Simulation summary

γ-TiCu (No. 129), r2SCAN structure | PBEsol + Boltzmann transport with a constant mean free path (remark: the same calculation in r2SCAN missed its lab check; a component's sign depends on the scattering that is assumed) | weak-field ordinary Hall coefficient at 295 K with the magnetic field along the a axis 1.28 ×10⁻¹⁰ m³/C | ordinary weak-field Hall coefficient at 295 K with the field along the c axis (negative for electron-like carriers) -0.103 ×10⁻¹⁰ m³/C | ordinary R_H at 295 K (low-field limit, directional average, negative if electron-like) 0.817 ×10⁻¹⁰ m³/C
the gas-phase protolysis WCl6 + CH3OH → W(CH3O)Cl5 + HCl | ωB97M-V//ωB97X-D3(BJ) (ωB97X-V for some structures) | Eckart tunnelling factor κ at 100 °C for the highest TS 1.4 | Eckart tunnelling factor κ at 200 °C for the highest TS 1.2 | Eckart tunnelling factor κ at 300 °C for the highest TS 1.2 | Eckart tunnelling factor κ at 400 °C for the highest TS 1.1
amorphous indium gallium zinc oxide with an atomic ratio of In:Ga:Zn = 1:3:6, O atom (neighbours Zn at 1.94 Å (which has 3 O), Zn at 1.97 Å (4 O), Zn at 2.00 Å (4 O), Zn at 2.12 Å (5 O); 3.02 Å from the defect) at an O vacancy (charge +1; the missing O was bonded to 1 In, 1 Ga and 2 Zn; nearest metals Zn at 1.8 Å, Zn at 1.9 Å, Ga at 2.3 Å, In at 2.5 Å and Zn at 2.8 Å) | LAK on r2SCAN geometries (remark: not checked against measurements; a learned potential made the glass; this form is never the stable one in HSE06) | isotropic hyperfine interaction constant of the ¹⁷O nucleus -48.8 MHz | ¹⁷O hyperfine tensor eigenvalue closest to zero -39.3 MHz | ¹⁷O HFC tensor principal value of intermediate magnitude -39.4 MHz | ¹⁷O hyperfine coupling A_zz (largest-magnitude principal value) -67.8 MHz
OSG network (SiCOH) of composition Si32C16O48H32 whose bridging units are 25% CH2, one CO molecule, at one cell's bottleneck, in a ring of 7 Si, 1 C and 6 O atoms, centred 2.02 Å from the nearest atom of the undisturbed glass, closest contact O to H 2.13 Å | r2SCAN+rVV10 (remark: not checked against measurements; the glass is a bond-switching model) | permeation barrier (highest point on the lowest-barrier path through the glass, relative to the free gas) 1.00 eV | overall diffusion barrier along the optimal minimum-energy path (MEP) through the glass, referenced to the lowest-energy site 1.29 eV | ZPE correction to the permeation barrier 0.05 eV